crystal	system	theory	remark	calculated band gap E_g (counting any defect levels) [eV]
tetragonal (P42/nmc) Hf0.25Zr0.75O2 with Mg on 3.12% of the cation sites and compensating vacancies on 1.56% of the O sites	stress-free, one quasi-random Zr24Hf7MgO63 cell	HSE06 on r²SCAN+rVV10 geometries	not checked against measurements	5.70